First-principles data

1. InBN₂ (space group Cm): PET-OMAD-S (machine-learned potential) (remark: without LO-TO splitting) ω_max(Γ) 1046 cm-1
2. Cs₃BrI₂ (space group C2/m), under 6 GPa: PBE+D3(BJ) CBM effective mass 0.41 m₀